Formula  Symmetry  System  Method  Remark  Result
ZrTiPt2Ni2Cd2  P-4m2  1 + 1 superlattice  PBEsol  -  average DOS within approximately ±0.4 eV of the Fermi level 0.743 states/eV per atom
V2Cr2GaSnC2  P3m1  superlattice, 1/1 stacking  r2SCAN  -  average DOS within approximately ±0.4 eV of the Fermi level 0.669 states/eV per atom; spin polarisation of the electronic states near the Fermi level 26.16 %; largest local magnetic moment (spin contribution) 2.643 Bohr magnetons
Fe3Co3Ni2  P2/c  superlattice, 2/2 stacking  PBEsol  -  average DOS within approximately ±0.4 eV of the Fermi level 1.091 states/eV per atom; spin polarisation of the electronic states near the Fermi level -42.53 %; largest local magnetic moment (spin contribution) 2.495 Bohr magnetons
HfZrAl  Amm2  superlattice, 1/1 stacking  r²SCAN+SOC  -  average DOS within approximately ±0.4 eV of the Fermi level 0.795 states/eV per atom
NbVSe4  R3m  superlattice, 1/1 stacking  v2-sregTM  -  average DOS within approximately ±0.4 eV of the Fermi level 0.502 states/eV per atom; spin polarisation of the electronic states near the Fermi level -15.97 %; largest local magnetic moment (spin contribution) 0.919 Bohr magnetons
CrRu2Ga2  I4/mmm  -  HSE06  -  average DOS within approximately ±0.4 eV of the Fermi level 0.255 states/eV per atom; spin polarisation of the electronic states near the Fermi level 25.27 %; largest local magnetic moment (spin contribution) 2.942 Bohr magnetons
Sc4ZrTiO2  P-6m2  1 + 1 superlattice  r2SCAN  -  average DOS within approximately ±0.4 eV of the Fermi level 0.864 states/eV per atom
Ag3Pt  Pm-3m  -  HSE12s  doubtful  average DOS within approximately ±0.4 eV of the Fermi level 0.220 states/eV per atom
Ti2Pt3  Cmcm  -  vdW-DF-cx  -  average DOS within approximately ±0.4 eV of the Fermi level 0.696 states/eV per atom
Zr3Ta3Ir2  R32  -  r2SCAN  -  average DOS within approximately ±0.4 eV of the Fermi level 0.770 states/eV per atom
TmAl3  Pm-3m  -  PBEsol  -  average DOS within approximately ±0.4 eV of the Fermi level 2.034 states/eV per atom; spin polarisation of the electronic states near the Fermi level -83.86 %; largest local magnetic moment (spin contribution) 1.316 Bohr magnetons
eta-AuSn4  Ccce  -  PBEsol  -  average DOS within approximately ±0.4 eV of the Fermi level 0.431 states/eV per atom
Zr3Pt2Ni  P21/m  -  r²SCAN-L  -  average DOS within approximately ±0.4 eV of the Fermi level 0.751 states/eV per atom
TaMn2B  Cmcm  -  HISS  -  average DOS within approximately ±0.4 eV of the Fermi level 0.386 states/eV per atom
Ti6SnPb  F4_132  superlattice, 2/2 stacking  HSE06  -  average DOS within approximately ±0.4 eV of the Fermi level 0.895 states/eV per atom
Ir4CoPtNi2  P-4m2  2 + 2 superlattice  PBEsol  -  average DOS within approximately ±0.4 eV of the Fermi level 1.250 states/eV per atom
La2NiPtGe4  Amm2  superlattice, 1/1 stacking  mBEEF  -  average DOS within approximately ±0.4 eV of the Fermi level 0.411 states/eV per atom
YNi2Sb  P6_3/mmc  -  r2SCAN  -  average DOS within approximately ±0.4 eV of the Fermi level 0.616 states/eV per atom
Cu2Sn  Pnma  -  PBEsol  -  average DOS within approximately ±0.4 eV of the Fermi level 0.307 states/eV per atom
AgCu2I4  P-42m  -  vdW-DF3-opt2  -  average DOS within approximately ±0.4 eV of the Fermi level 0.774 states/eV per atom
TaRhCoCd  I-4m2  -  MS-B86bl  -  average DOS within approximately ±0.4 eV of the Fermi level 0.443 states/eV per atom
Cu3AsSe2S2  Cmm2  superlattice, 1/1 stacking  optB88-vdW  -  average DOS within approximately ±0.4 eV of the Fermi level 0.447 states/eV per atom
YNiPtB2C  Cmme  superlattice, 1/1 stacking  r²SCAN+rVV10  -  average DOS within approximately ±0.4 eV of the Fermi level 0.356 states/eV per atom
ordered Ba0.5Sr0.5Ga3Al  P4mm  superlattice, 1/1 stacking  r2SCAN  -  average DOS within approximately ±0.4 eV of the Fermi level 0.260 states/eV per atom